Calculated properties

monoclinic Si3GeC2 in Pm, #6
functional: WC
remark: doubtful: it includes the strain energy of another functional's geometry
formation energy from the elements: 0.3 eV per atom